Computed values

According to ωB97X-D3(BJ), gaseous RuCpMe(CO)2⁻ (doublet, anion of: dicarbonyl(cyclopentadienyl)(methyl)ruthenium) has a Hirshfeld partial charge on ruthenium of 0.30 e, a Hirshfeld charge on the Cp ligand of -0.41 e, a Hirshfeld (stockholder) charge of the coordinated methyl group of -0.27 e, a min. signed Hirshfeld charge on one CO ligand of -0.37 e, a maximum Hirshfeld partial charge among the CO ligands of -0.25 e and a Hirshfeld atomic spin population of ruthenium of 0.33. At the ωB97X-D3(BJ) level, gaseous RuH2F2⁻ (doublet, anion of: difluorodihydridoruthenium) shows a Hirshfeld partial charge on ruthenium of 0.20 e, a Hirshfeld net atomic charge on each hydrogen of -0.14 e, a Hirshfeld net atomic charge on each fluorine of -0.45 e, a Hirshfeld atomic spin population of ruthenium of 0.89, a Hirshfeld spin population ρ_spin of each H of 0.00 and a Hirshfeld spin population ρ_spin of each F of 0.06. According to ωB97X-D3(BJ), gaseous RuO2H2⁻ (doublet, anion of: dihydridodioxoruthenium) has a Hirshfeld partial charge on ruthenium of 0.31 e, a Hirshfeld net atomic charge on each oxygen of -0.52 e, a Hirshfeld net atomic charge on each hydrogen of -0.14 e, a Hirshfeld atomic spin population of ruthenium of 0.55, a Hirshfeld spin population ρ_spin of each O of 0.24 and a Hirshfeld spin population ρ_spin of each H of -0.01. According to ωB97X-D3(BJ), gaseous Ru(allyl)I(CO)3⁻ (doublet, rearranged, anion of: (allyl)tricarbonyliodoruthenium) has a Hirshfeld partial charge on ruthenium of 0.23 e, a Hirshfeld partial charge on iodine of -0.40 e, a Hirshfeld atomic spin population of ruthenium of 0.56 and a Hirshfeld atomic spin population of iodine of 0.07. At the ωB97X-D3(BJ) level, gaseous Ru(EtCp)Et(CO)2 (name: dicarbonyl(ethyl)(ethylcyclopentadienyl)ruthenium) shows a Hirshfeld partial charge on ruthenium of 0.33 e, a Hirshfeld charge on the EtCp ligand of -0.01 e, a Hirshfeld partial charge on the ethyl (Et) ligand of -0.18 e and a Hirshfeld group charge per coordinated carbonyl of -0.07 e. At the ωB97X-D3(BJ) level, gaseous Ru(CO)2(N2) (name: dicarbonyl(dinitrogen)ruthenium) shows a Hirshfeld partial charge on ruthenium of 0.15 e, a min. signed Hirshfeld charge on one CO ligand of -0.13 e, a maximum Hirshfeld partial charge among the CO ligands of -0.09 e and a Hirshfeld charge on the dinitrogen ligand of 0.07 e. At the ωB97X-D3(BJ) level, gaseous Ru(allyl)I⁻ (doublet, anion of: (allyl)iodoruthenium) shows a Hirshfeld partial charge on ruthenium of 0.08 e, a net Hirshfeld charge on the allyl ligand of -0.55 e, a Hirshfeld partial charge on iodine of -0.52 e, a Hirshfeld atomic spin population of ruthenium of 1.00, a Hirshfeld spin population on the allyl ligand of -0.01 and a Hirshfeld atomic spin population of iodine of 0.01. According to ωB97X-D3(BJ), gaseous RuO2 (name: ruthenium dioxide) has a Hirshfeld partial charge on ruthenium of 0.73 e and a Hirshfeld net atomic charge on each oxygen of -0.36 e. According to ωB97X-D3(BJ), gaseous RuCp(SiH3)(CO)⁺ (doublet, cation of: carbonyl(cyclopentadienyl)(silyl)ruthenium) has a Hirshfeld partial charge on ruthenium of 0.34 e, a Hirshfeld charge on the Cp ligand of 0.32 e, a net charge on the silyl ligand from Hirshfeld analysis of 0.28 e, a Hirshfeld fragment charge of CO of 0.07 e, a Hirshfeld atomic spin population of ruthenium of 0.71 and a Hirshfeld spin density on the cyclopentadienyl ligand of 0.16. According to ωB97X-D3(BJ), gaseous RuCl(CO) (name: carbonylchlororuthenium) (remark: a ground state's spin is unsure) has a Hirshfeld partial charge on ruthenium of 0.48 e, a Hirshfeld partial charge on chlorine of -0.40 e, a Hirshfeld fragment charge of CO of -0.09 e, a Hirshfeld atomic spin population of ruthenium of 2.96, a Hirshfeld atomic spin population of chlorine of 0.04 and a Hirshfeld spin on the bound CO of 0.01. At the ωB97X-D3(BJ) level, gaseous RuBr2(CO)⁺ (quartet, cation of: dibromo(carbonyl)ruthenium) (remark: a ground state's spin is unsure) shows a Hirshfeld partial charge on ruthenium of 0.64 e, a Hirshfeld net atomic charge on each bromine of 0.07 e, a Hirshfeld fragment charge of CO of 0.21 e, a Hirshfeld atomic spin population of ruthenium of 2.11, a Hirshfeld spin population ρ_spin of each Br of 0.44 and a Hirshfeld spin on the bound CO of 0.02. At the ωB97X-D3(BJ) level, gaseous Ru(chd)(CO) (name: carbonyl(1,3-cyclohexadiene)ruthenium) shows a Hirshfeld partial charge on ruthenium of 0.31 e, a Hirshfeld charge on the 1,3-cyclohexadiene ligand of -0.16 e and a Hirshfeld fragment charge of CO of -0.15 e. According to ωB97X-D3(BJ), gaseous Ru(CO)4(NMe3)⁻ (doublet, in loosely held pieces, anion of: tetracarbonyl(trimethylamine)ruthenium) has a Hirshfeld partial charge on ruthenium of 0.06 e and a Hirshfeld atomic spin population of ruthenium of 0.33. At the ωB97X-D3(BJ) level, gaseous RuCl3(OH) (name: trichloro(hydroxo)ruthenium) shows a Hirshfeld partial charge on ruthenium of 0.58 e, a min. signed Hirshfeld charge on one Cl atom of -0.20 e, a maximum Hirshfeld atomic charge q_max(Cl) of -0.14 e and a sum of Hirshfeld atomic charges over the OH ligand of -0.10 e. At the ωB97X-D3(BJ) level, gaseous RuO2F2⁺ (doublet, cation of: difluorodioxoruthenium) shows a Hirshfeld partial charge on ruthenium of 1.26 e, a Hirshfeld net atomic charge on each oxygen of -0.04 e, a Hirshfeld net atomic charge on each fluorine of -0.09 e, a Hirshfeld atomic spin population of ruthenium of 0.59, a Hirshfeld spin population ρ_spin of each O of 0.10 and a Hirshfeld spin population ρ_spin of each F of 0.11. According to ωB97X-D3(BJ), gaseous RuI2(CO)4⁺ (doublet, rearranged, cation of: tetracarbonyldiiodoruthenium) has a Hirshfeld partial charge on ruthenium of 0.28 e, a Hirshfeld net atomic charge on each iodine of 0.11 e, a Hirshfeld atomic spin population of ruthenium of 0.02 and a Hirshfeld spin population ρ_spin of each I of 0.49. According to ωB97X-D3(BJ), gaseous Ru(C2H4)(CO)4 (name: tetracarbonyl(ethylene)ruthenium) has a Hirshfeld partial charge on ruthenium of 0.23 e, a Hirshfeld charge of the ethene ligand of -0.16 e, a min. signed Hirshfeld charge on one CO ligand of -0.06 e and a maximum Hirshfeld partial charge among the CO ligands of 0.02 e. At the ωB97X-D3(BJ) level, gaseous RuF2Cl⁺ (quintet, cation of: chlorodifluororuthenium) (remark: a ground state's spin is unsure) shows a Hirshfeld partial charge on ruthenium of 1.11 e, a Hirshfeld net atomic charge on each fluorine of -0.16 e, a Hirshfeld partial charge on chlorine of 0.20 e, a Hirshfeld atomic spin population of ruthenium of 2.92, a Hirshfeld spin population ρ_spin of each F of 0.27 and a Hirshfeld atomic spin population of chlorine of 0.54. According to ωB97X-D3(BJ), gaseous RuO2I⁺ (triplet, cation of: iododioxoruthenium) (remark: a ground state's spin is unsure) has a Hirshfeld partial charge on ruthenium of 0.88 e, a Hirshfeld net atomic charge on each oxygen of -0.16 e, a Hirshfeld partial charge on iodine of 0.44 e, a Hirshfeld atomic spin population of ruthenium of 0.98, a Hirshfeld spin population ρ_spin of each O of 0.13 and a Hirshfeld atomic spin population of iodine of 0.77. According to ωB97X-D3(BJ), gaseous Ru(EtCp)(CO)2 (name: dicarbonyl(ethylcyclopentadienyl)ruthenium) has a Hirshfeld partial charge on ruthenium of 0.24 e, a Hirshfeld charge on the EtCp ligand of -0.04 e, a Hirshfeld group charge per coordinated carbonyl of -0.10 e, a Hirshfeld atomic spin population of ruthenium of 0.71, a Hirshfeld spin population on the ethylcyclopentadienyl ligand of 0.13 and a Hirshfeld spin density on each carbonyl ligand of 0.08. At the ωB97X-D3(BJ) level, gaseous RuH2F⁻ (triplet, anion of: fluorodihydridoruthenium) shows a Hirshfeld partial charge on ruthenium of -0.14 e, a Hirshfeld net atomic charge on each hydrogen of -0.19 e, a Hirshfeld partial charge on fluorine of -0.49 e, a Hirshfeld atomic spin population of ruthenium of 1.94, a Hirshfeld spin population ρ_spin of each H of 0.00 and a Hirshfeld atomic spin population of fluorine of 0.06. According to ωB97X-D3(BJ), gaseous Ru(allyl)(CO)3⁺ (singlet, cation of: (allyl)tricarbonylruthenium) has a Hirshfeld partial charge on ruthenium of 0.46 e, a net Hirshfeld charge on the allyl ligand of 0.19 e, a min. signed Hirshfeld charge on one CO ligand of 0.11 e and a maximum Hirshfeld partial charge among the CO ligands of 0.12 e. At the ωB97X-D3(BJ) level, gaseous RuO2H2⁺ (doublet, rearranged, cation of: dihydridodioxoruthenium) shows a Hirshfeld partial charge on ruthenium of 1.04 e, a Hirshfeld net atomic charge on each oxygen of -0.13 e, a min. signed Hirshfeld charge on one H atom of 0.11 e, a maximum Hirshfeld atomic charge q_max(H) of 0.12 e, a Hirshfeld atomic spin population of ruthenium of 0.77 and a Hirshfeld spin population ρ_spin of each O of 0.10. At the ωB97X-D3(BJ) level, gaseous Ru(OAc)3 (name: tris(acetato)ruthenium) shows a Hirshfeld partial charge on ruthenium of 0.62 e, a Hirshfeld charge on each acetato ligand of -0.21 e, a Hirshfeld atomic spin population of ruthenium of 0.91 and a Hirshfeld spin population on each acetato ligand of 0.03.